{"formula": "InGaNSb", "sg": "P3m1", "xc": "PET-OMat-S (machine-learned potential)", "mean atomic volume [A^3/atom]": 22.4}
{"formula": "Cd5S4Se", "sg": "R3m", "xc": "PET-OMAD-S (machine-learned potential)", "mean atomic volume [A^3/atom]": 25.4}